crystal; symmetry; system; theory; remark; result
KNaTa₂O₆; Amm2, #38; (001) plane strained biaxially by +4.5%; PBEsol; -; "energy relative to the unstrained cell 55.26 meV/atom; mean in-plane stress, positive in tension 14.91 GPa"
Nb₃MoRu₂; P4/mmm, #123; (001) plane strained biaxially by -2%; PBEsol; doubtful; energy relative to the unstrained cell 15.97 meV/atom
LaMnIn5; P4/mmm; +0.5% biaxial strain in the (100) plane; PET-OMat-S (machine-learned potential); -; "energy relative to the unstrained cell 0.429 meV/atom; mean in-plane stress, positive in tension 0.526 GPa"
Pb4CdS3Se2; I4/mmm; -2.4% uniaxial strain along [001]; PET-OMat-S (machine-learned potential); -; "energy relative to the unstrained cell 5.458 meV/atom; uniaxial stress, positive in tension -2.822 GPa"
YIn₅AlN₇; R3m, #160; (0001) plane strained biaxially by +2%; PBEsol; -; "energy relative to the unstrained cell 11.48 meV/atom; mean in-plane stress, positive in tension 7.441 GPa"
Zr₃Ru₂Pt; P4/mmm, #123; ε_biax = +3% in the (001) plane, all other strains zero; PET-OMat-S (machine-learned potential); -; "energy relative to the unstrained cell 35.74 meV/atom; mean in-plane stress, positive in tension 9.958 GPa"
α-Mg₂V₂O₇; -; uniaxial strain ∥ [010]: -2%; N12; -; "energy relative to the unstrained cell 2.176 meV/atom; uniaxial stress, positive in tension -2.769 GPa"
Mg2Cd2HgTe5; Cm; +2% biaxial strain in the (001) plane; PET-MAD-S 1.6 (machine-learned potential); -; "energy relative to the unstrained cell 3.672 meV/atom; mean in-plane stress, positive in tension 0.877 GPa"
Cr2FeGaN; P4/mmm; +1.2% biaxial strain in the (001) plane; LDA; -; "energy relative to the unstrained cell 5.380 meV/atom; mean in-plane stress, positive in tension 6.757 GPa"
Be₂Cd₃SSe₄; I4̄m2, #119; (001) plane strained biaxially by -1.5%; PET-OMat-S+D3(BJ) (machine-learned potential); -; "energy relative to the unstrained cell 2.208 meV/atom; mean in-plane stress, positive in tension -1.067 GPa"
Ag₂PdO₂; Immm, #71; (010) plane strained biaxially by +2%; r2SCAN+rVV10; -; "energy relative to the unstrained cell 4.902 meV/atom; mean in-plane stress, positive in tension 2.927 GPa"
NbCoNiAl; F4̄3m, #216; (001) plane strained biaxially by -0.5%; SevenNet-l3i5 (machine-learned potential); -; "energy relative to the unstrained cell -0.034 meV/atom; mean in-plane stress, positive in tension 0.092 GPa"
FeAg₃F₇; Cmmm, #65; under +3.6% shear between [100] and [001]; SevenNet-0 (machine-learned potential); -; "energy relative to the unstrained cell 0.638 meV/atom; shear stress 0.376 GPa"
LaScAl2O6; Imm2; +0.8% biaxial strain in the (001) plane; MACE-MPA-0 (machine-learned potential); -; "energy relative to the unstrained cell 1.488 meV/atom; mean in-plane stress, positive in tension 2.787 GPa"
Ni₂AgCu₂Al₅; C2/m, #12; (010) plane strained biaxially by -2.4%; EAM (force field); doubtful: it relaxed to a cell whose proportions differ from the given one's by over 8%; "energy relative to the unstrained cell 6.327 meV/atom; mean in-plane stress, positive in tension -2.837 GPa"
Mg₃Zn₃S₅Se; P1, #1; uniaxial strain ∥ [100]: +2.4%; PET-OMAD-S (machine-learned potential); -; "energy relative to the unstrained cell 2.296 meV/atom; uniaxial stress, positive in tension 1.476 GPa"
ScZn₃AlO₆; R3m, #160; (112̄0) plane strained biaxially by -1.5%; r²SCAN; -; "energy relative to the unstrained cell 4.353 meV/atom; mean in-plane stress, positive in tension -3.987 GPa"
CsRbBrI; P4/mmm, #123; uniaxial strain ∥ [100]: -1%; PET-OMAD-S (machine-learned potential); -; "energy relative to the unstrained cell 0.174 meV/atom; uniaxial stress, positive in tension -0.100 GPa"
GaAl₄N₂P₃; I4̄m2, #119; +1% strain along the [001] axis, no transverse cell relaxation; PET-OMAD-S (machine-learned potential); -; "energy relative to the unstrained cell 0.686 meV/atom; uniaxial stress, positive in tension 1.381 GPa"
TaAg₈; I4/mmm, #139; (001) plane strained biaxially by +1.6%; GFN1-xTB (tight binding); -; "energy relative to the unstrained cell 1.444 meV/atom; mean in-plane stress, positive in tension 0.764 GPa"
In₄Al₂P₃Sb₂As; R3, #146; (101̄0) plane strained biaxially by -1.5%; PBEsol; -; "energy relative to the unstrained cell 4.089 meV/atom; mean in-plane stress, positive in tension -1.630 GPa"
ordered Cu₄Sn₀.₅Ge₀.₅; P422, #89; uniaxial strain ∥ [110]: +0.5%; PET-OMat-S (machine-learned potential); -; "energy relative to the unstrained cell 0.105 meV/atom; uniaxial stress, positive in tension 0.483 GPa"
C₄H₁₀Cl₂N₁₀Zn; C2/c, #15; ε_biax = +3.6% in the (001) plane, all other strains zero; rVV10; -; "energy relative to the unstrained cell 2.550 meV/atom; mean in-plane stress, positive in tension 0.931 GPa"
Fe₂Sb₃; R3̄c, #167; ε_biax = +1.5% in the (0001) plane, all other strains zero; HSE06; doubtful; "energy relative to the unstrained cell 4.030 meV/atom; mean in-plane stress, positive in tension 1.956 GPa"
GeBiSbTe₄; -; free-standing 2D crystal, biaxially strained in plane by +3.6%; PBEsol; -; "energy relative to the unstrained cell 17.70 meV/atom; mean in-plane stress, positive in tension 3.412 N/m"
Bi₃SbSe₂Te₄; Pm, #6; (010) plane strained biaxially by +1%; GFN1-xTB (tight binding); -; "energy relative to the unstrained cell 1.485 meV/atom; mean in-plane stress, positive in tension 0.754 GPa"
Si₂C₃; C2/m, #12; +2% strain along the [100] axis, no transverse cell relaxation; Tersoff (force field); doubtful: it relaxed to a cell whose proportions differ from the given one's by over 8%; "energy relative to the unstrained cell 7.883 meV/atom; uniaxial stress, positive in tension 10.89 GPa"
NiGe₂; Cmce, #64; (010) plane strained biaxially by +2%; r²SCAN; doubtful; energy relative to the unstrained cell 8.251 meV/atom
Ga₂NAs; R3m, #160; ε_biax = +1.6% in the (0001) plane, all other strains zero; SevenNet-0 (machine-learned potential); -; "energy relative to the unstrained cell 4.544 meV/atom; mean in-plane stress, positive in tension 2.521 GPa"
W₃Co₂Al₃; P6̄2m, #189; (112̄0) plane strained biaxially by -2.4%; EAM (force field); doubtful: the cells may differ in a second way, such as a distortion that only some of them made, so their differences needn't come from the stated change; "energy relative to the unstrained cell -58.24 meV/atom; mean in-plane stress, positive in tension 3.824 GPa"
wurtzite GeC; -; (0001) plane strained biaxially by -2.25%; GFN1-xTB (tight binding); -; "energy relative to the unstrained cell 16.14 meV/atom; mean in-plane stress, positive in tension -9.604 GPa"
CdZn₂SeTe₂; P3m1, #156; uniaxial strain ∥ [112̄0]: +0.75%; r²SCAN; -; "energy relative to the unstrained cell 0.198 meV/atom; uniaxial stress, positive in tension 0.384 GPa"